Simulation summary

Calculations on Pd2BiTe [P-6m2] with r2SCAN+rVV10 yield a bulk modulus of 108 GPa.

With r2SCAN meta-GGA, we obtain for the (110) surface of ScRhSi2 [Pnma] a work function of 4.13 eV.